Computed values

[r²SCAN] Co3Rh5Zn4B4 (P1): mean distance from Co to its 3 nearest neighbours = 2.071 Å